Within HSE06, the germanium–silicon complex (Ge_Al–Si_Al) in 2H-AlN (charge +1, spin 1/2, about Cs symmetry, nucleus: Si with 4 N at 1.72 to 1.80 Å, part of the defect, 3.22 Å from the atom with the most spin) (remark: this charge is never the stable one; the isotropic part lacks core polarization) is found to have a ²⁹Si HFC A_xx (principal value of smallest magnitude) of 2.27 MHz, an intermediate-magnitude principal value of the ²⁹Si hyperfine tensor of 2.50 MHz and a largest-magnitude principal value of the ²⁹Si hyperfine tensor of -7.29 MHz.
An iridium interstitial (Ir_i) in beta-Si3N4 (charge -2, spin 1/2, about C3h symmetry, nucleus: Si with 4 N at 1.71 to 1.74 Å, 3.98 Å from the atom with the most spin, mean of 6 alike) was studied in HSE06 (remark: this charge is never the stable one; the isotropic part lacks core polarization), where its ²⁹Si HFC A_xx (principal value of smallest magnitude) equals 0.41 MHz, its intermediate-magnitude principal value of the ²⁹Si hyperfine tensor equals 1.25 MHz and its largest-magnitude principal value of the ²⁹Si hyperfine tensor equals 1.61 MHz.
Within HSE06, cobalt incorporated on the silicon sublattice (Co_Si) in 3C-SiC (3C polytype, charge 0, spin 1/2, about Cs symmetry, nucleus: Si with 4 C at 1.88 to 1.90 Å, 3.08 Å from the atom with the most spin, mean of 2 alike, the lower in isotropic coupling's size of 2 such) (remark: the isotropic part lacks core polarization) is found to have a ²⁹Si HFC A_xx (principal value of smallest magnitude) of -8.33 MHz, an intermediate-magnitude principal value of the ²⁹Si hyperfine tensor of -9.56 MHz and a largest-magnitude principal value of the ²⁹Si hyperfine tensor of -11.4 MHz.
Within HSE06, the phosphorus–silicon complex (P_Si–Si_Hf) in zircon-type HfSiO4 (charge 0, spin 1/2, about C1 symmetry, nucleus: Si with 3 O at 1.75 to 1.78 Å, part of the defect and with the most spin) (remark: the isotropic part lacks core polarization) is found to have a ²⁹Si HFC A_xx (principal value of smallest magnitude) of -2599 MHz, an intermediate-magnitude principal value of the ²⁹Si hyperfine tensor of -2602 MHz and a largest-magnitude principal value of the ²⁹Si hyperfine tensor of -2741 MHz.
The zinc–sodium complex (Zn_Si–Na_i) in diamond cubic Si (#227) (charge 0, spin 1/2, about Cs symmetry, nucleus: Si with 4 Si at 2.35 to 2.36 Å, 6.05 Å from the atom with the most spin) was studied in HSE06 (remark: probably depends on the cell's size; the isotropic part lacks core polarization), where its ²⁹Si HFC A_xx (principal value of smallest magnitude) equals -2.79 MHz, its intermediate-magnitude principal value of the ²⁹Si hyperfine tensor equals -3.07 MHz and its largest-magnitude principal value of the ²⁹Si hyperfine tensor equals -13.6 MHz.
Within HSE06, C on O's site next to Si on Zr's site in monoclinic ZrO2 (P21/c) (charge +1, spin 1/2, on the O site with 4 Zr at a mean 2.21 Å, about C1 symmetry, nucleus: Si with 3 O at 1.64 to 1.67 Å and 1 C at 1.86 Å, part of the defect, 1.86 Å from the atom with the most spin) (remark: this charge is never the stable one; the isotropic part lacks core polarization) is found to have a ²⁹Si HFC A_xx (principal value of smallest magnitude) of 32.6 MHz, an intermediate-magnitude principal value of the ²⁹Si hyperfine tensor of 41.7 MHz and a largest-magnitude principal value of the ²⁹Si hyperfine tensor of 43.8 MHz.
A chromium interstitial (Cr_i) in zinc-blende Si0.5Ge0.5 (an ordered alloy, charge +1, spin 5/2, about Td symmetry, nucleus: Si with 4 Ge at 2.40 Å, 4.62 Å from the atom with the most spin, mean of 12 alike) was studied in HSE06 (remark: the isotropic part lacks core polarization), where its ²⁹Si HFC A_xx (principal value of smallest magnitude) equals -2.18 MHz, its intermediate-magnitude principal value of the ²⁹Si hyperfine tensor equals -2.33 MHz and its largest-magnitude principal value of the ²⁹Si hyperfine tensor equals -2.85 MHz.
The carbon–sulfur complex (C_O–S_O) in low quartz (SiO2) (charge +1, spin 1/2, about C1 symmetry, nucleus: Si with 3 O at 1.61 Å and 1 C at 1.86 Å, 1.86 Å from the atom with the most spin) was studied in HSE06 (remark: the isotropic part lacks core polarization), where its ²⁹Si HFC A_xx (principal value of smallest magnitude) equals 38.3 MHz, its intermediate-magnitude principal value of the ²⁹Si hyperfine tensor equals 39.4 MHz and its largest-magnitude principal value of the ²⁹Si hyperfine tensor equals 41.9 MHz.
The silicon–yttrium complex (Si_La–Y_La) in hexagonal La2O3 (#164) (charge 0, spin 1/2, about Cs symmetry, nucleus: Si with 4 O at 1.64 to 1.68 Å, 1 Y at 3.19 Å and 2 La at 3.24 Å, part of the defect, 3.19 Å from the atom with the most spin) was studied in HSE06 (remark: this charge is never the stable one; the isotropic part lacks core polarization), where its ²⁹Si HFC A_xx (principal value of smallest magnitude) equals -16.4 MHz, its intermediate-magnitude principal value of the ²⁹Si hyperfine tensor equals -16.6 MHz and its largest-magnitude principal value of the ²⁹Si hyperfine tensor equals -17.6 MHz.